r2SCAN+rVV10 shifted to the HSE06 gap gives C14H14BrN (#2) an E_onset (direct absorption, α = 1/μm) of 4.46 eV, a calculated offset of the absorption onset above the band gap of 0.06 eV, an E_onset (direct absorption, α = 10/μm) of 4.77 eV, a direct absorption coefficient at 589 nm of 0.00 per μm and a photovoltaic efficiency limit of a 0.5 μm film from direct optical transitions of 0.0 %.
r2SCAN gives Ga4 La2 Mg1 Pt3 (#115) a volume-normalized absorption cross section of a small nanosphere in water (400–700 nm) of 23 μm²/μm³ and a volume-normalized absorption cross section of a small nanosphere in water (700–1350 nm) of 5.8 μm²/μm³.
r2SCAN predicts that Zr4RhAg (P4/mmm) has a per-atom electron population of the occupied Zr(4d) states of 3.0, a Zr 4d-band center vs. E_F (occupied states) of -1.65 eV, a per-atom electron population of the occupied Rh(4d) states of 8.3, a Rh 4d-band center vs. E_F (occupied states) of -3.05 eV, a per-atom electron population of the occupied Ag(4d) states of 9.7 and an Ag 4d-band center vs. E_F (occupied states) of -5.32 eV.
r2SCAN gives Ag3 Sb1 Se6 Y2 (#12) an effective mass of electrons of 0.43 m₀.
r2SCAN gives La2O2Se (I4/mmm) a per-atom electron population of the occupied La(5d) states of 1.3, a centroid of the occupied La 5d PDOS (E_VBM = 0) of -2.85 eV, a per-atom electron population of the occupied La(4f) states of 0.2, a centroid of the occupied La 4f PDOS (E_VBM = 0) of -2.08 eV, a per-atom electron population of the occupied O(2p) states of 4.7 and a centroid of the occupied O 2p PDOS (E_VBM = 0) of -2.74 eV.
r2SCAN+rVV10 predicts that Ba1 Ca1 N1 (#156) has an E_form of -0.73 eV/atom.
r2SCAN+U predicts that F7 Fe1 Sr2 (#14) has an elastic stiffness constant C46 of 1.3 GPa.
r2SCAN+rVV10 gives Si1 Te3 Ti1 (#148) a DOS effective mass m_d* of the conduction band of 4.3 m₀, a N_c at 300 K of 2.3e+20 cm^-3, an energy separation to the next conduction band of the same spin of 0.01 eV, a hole effective mass of 2.7 m₀, a density-of-states mass m_d* for holes of 5.6 m₀ and a hole effective density of states (Nv) at 300 K of 3.4e+20 cm^-3.
r2SCAN+U shifted to the HSE06 gap predicts that O5 P1 W1 (#19) has a n(0) of 2.38, an ion-clamped dielectric constant of 5.66, a RI at 589 nm of 0.66, a Δn (long-wavelength limit) of 0.235, a birefringence at 589 nm of 0.363 and an E_onset (direct absorption, α = 1/μm) of 1.17 eV.
r2SCAN+rVV10 gives KLaSiSe4 (P21) an energy above the convex hull of 0.0 meV per atom, a cohesive energy of the solid of 4.47 eV/atom and a calculated density of 4.31 g cm⁻³.
r2SCAN gives Zr3NiGa3 (C2/m) an average volume per atom of 17.8 Å³/atom.
r2SCAN+rVV10 predicts that C12H8N4O (#43) has a DOS effective mass m_d* of the conduction band of 11 m₀, a N_c at 300 K of 9.2e+20 cm^-3, an E_CB2 − E_CB1 of 0.00 eV, a hole effective mass of 14 m₀, a density-of-states mass m_d* for holes of 13 m₀ and a hole effective density of states (Nv) at 300 K of 1.2e+21 cm^-3.
r2SCAN gives Ca2RhGa7 (P-4m2) a worst-axis resistivity scaling figure of merit ρ_0 × λ of 35.2 ×10⁻¹⁶ Ω m².
r2SCAN predicts that Hf1 Ni4 Sb4 Zr2 (#121) has a B/G ratio of 1.71, a longitudinal wave velocity of 5.09 km s⁻¹, a speed of sound (transverse waves) of 2.92 km s⁻¹, a Debye velocity of 3.24 km s⁻¹, a Θ_D of 355 K and a minimum phonon thermal conductivity of 0.82 W/(m·K).
r2SCAN+U shifted to the HSE06 gap predicts that B2 Mg1 Mn2 O6 (#148) has an E_onset (direct absorption, α = 1/μm) of 5.74 eV, a calculated offset of the absorption onset above the band gap of 0.84 eV, an E_onset (direct absorption, α = 10/μm) of 5.85 eV, a direct absorption coefficient at 589 nm of 0.00 per μm and a photovoltaic efficiency limit of a 0.5 μm film from direct optical transitions of 0.0 %.
HSE06 predicts that Ga1 O3 V1 (#63) has a calculated smallest direct gap of 3.70 eV.
HSE06 predicts that O7 Pu2 Tl3 (#65) has a calculated energy gap of 0.00 eV.
r2SCAN gives V5MnFe6 (Cmmm) an intraband plasma frequency of 3.74 eV, an RMS Fermi velocity of 3.14 ×10⁵ m/s, a ρ·λ of 11.9 ×10⁻¹⁶ Ω m², a min. plasma freq. of 3.63 eV, a maximum plasma frequency of 3.84 eV and a resistivity scaling figure of merit ρλ for the best axis of 11.2 ×10⁻¹⁶ Ω m².
r2SCAN+rVV10 gives As1 In3 S1 Se2 (#31) a bulk modulus K of 31 GPa.
r2SCAN predicts that Ni12 Si6 Sr1 (#166) has an average volume per atom of 12.8 Å³/atom.
r2SCAN predicts that Au1 Co1 Zr2 (#38) has an average Bader volume per Zr atom of 14.8 Å³, an average Bader volume per Co atom of 19.7 Å³ and an average Bader volume per Au atom of 25.1 Å³.
r2SCAN predicts that Y6AsP3Se2 (C2/m) has an average volume per atom of 23.5 Å³/atom.
r2SCAN predicts that Cu1 O1 S1 Y1 (#129) has a DOS effective mass m_d* of the conduction band of 0.39 m₀, a N_c at 300 K of 6.1e+18 cm^-3, an E_CB2 − E_CB1 of 0.48 eV, a hole effective mass of 1.3 m₀, a density-of-states mass m_d* for holes of 2.9 m₀ and a hole effective density of states (Nv) at 300 K of 1.2e+20 cm^-3.
r2SCAN gives O1 Sc6 Sn2 (#225) a V_zz at the Sc nucleus of -3.54 ×10²¹ V/m², a η of the EFG at Sc of 0.00, a Sc quadrupolar coupling magnitude of 18.8 MHz, a frequency of the uppermost Sc NQR line of 4.03 MHz, a V_zz at the Sn nucleus of 0.00 ×10²¹ V/m² and a V_zz at the O nucleus of 0.00 ×10²¹ V/m².
r2SCAN gives O6 Ru1 Sb1 Sr1 (#149) a DOS effective mass m_d* of the conduction band of 8.2 m₀, a N_c at 300 K of 5.9e+20 cm^-3, an energy separation to the next conduction band of the same spin of 0.27 eV, a hole effective mass of 8.6 m₀, a density-of-states mass m_d* for holes of 11 m₀ and a hole effective density of states (Nv) at 300 K of 9.4e+20 cm^-3.
r2SCAN gives Co2 Pd1 Zr3 (#123) a per-atom electron population of the occupied Zr(4d) states of 3.1, a Zr 4d-band center vs. E_F (occupied states) of -2.34 eV, a per-atom electron population of the occupied Co(3d) states of 7.7, a Co 3d-band center vs. E_F (occupied states) of -2.46 eV, a per-atom electron population of the occupied Pd(4d) states of 9.2 and a Pd 4d-band center vs. E_F (occupied states) of -3.85 eV.
r2SCAN predicts that Cu1 Ni5 Sb2 (#139) has an ε_2^inter(0.5 eV) of 38, an ε_2^inter(0.75 eV) of 30, an ε_2^inter(1 eV) of 29, an ε_2^inter(1.25 eV) of 38, an ε_2^inter(1.5 eV) of 29 and an ε_2^inter(2 eV) of 15.
r2SCAN predicts that IrSnBi (F-43m) has a lightness (L*) of 78, a redness (a*) of -6, a CIELAB yellow-blue coordinate b* of 9 and a C* value in CIELAB color space of 11.
r2SCAN gives ordered Rb1.5Na0.5S (#72) a r2SCAN band gap without spin-orbit coupling of 2.61 eV.
r2SCAN gives the 119Sn Mössbauer resonance in P1 Rh4 Sn3 (#6) a mean isomer shift δ with respect to CaSnO3 or SnO2 of 1.75 mm/s.
r2SCAN predicts that Fe3 Pt3 V2 (#47) has a modulus of rigidity (G) of 103 GPa, a modulus of elasticity in tension of 262 GPa, a Poisson coefficient of 0.27, a calculated density of 13 g cm⁻³, an inverse volume compressibility of 189 GPa and a universal anisotropy of 0.84.
r2SCAN+U gives NiVO4 (Cm) an E_form of -1.69 eV/atom.